Within SG4, a magnesium atom occupying a silicon lattice site (next to 6 Si) in rhombohedral ordered Ge0.125Si0.875 (No. 166) (1 of 28 replaced) is found to have a substitution energy of 0.33 eV.

An indium atom occupying a tin lattice site (site 5 of 5) in trigonal ordered SnS1.8Se0.2 (No. 156) (1 of 15 replaced) was studied in rVV10, where its substitution energy equals 0.57 eV.

A sulfur atom occupying an arsenic lattice site (site 1 of 3) in monoclinic Sn2AgAs3 (No. 9) (1 of 18 replaced) was studied in LDA (remark: doubtful: it includes the strain energy of another functional's geometry), where its substitution energy equals -0.04 eV.

A nitrogen atom occupying an oxygen lattice site in cubic Cu6CaO8 (No. 225) (1 of 32 replaced) was studied in vdW-DF2, where its substitution energy equals 3.71 eV.

Within optB88-vdW, Sb substituting for Ge in Ni5SnGe (P4/mmm) (1 in 4) is found to have a substitution energy of 0.68 eV.

Within r²SCAN, an indium atom occupying a zinc lattice site in hexagonal ZnLaSi (No. 194) (1 of 12 replaced) is found to have a substitution energy of 0.23 eV.

Within r2SCAN+D3(BJ), Pb substituting for Tl in SrTl2O2 (R-3m) (1 in 14) is found to have a substitution energy of 0.61 eV.

A zinc atom occupying a silver lattice site (site 3 of 3) in tetragonal CuAg3 (No. 129) (1 of 24 replaced) was studied in r²SCAN, where its substitution energy equals -0.23 eV.